Simulation summary

According to r2SCAN, AlAs₅B₂Ga₂ (Cm) has a shortest center-to-vertex distance in the B coordination polyhedron of 2.094 Å and a distance from boron to the furthest atom in its first coordination sphere of 2.218 Å.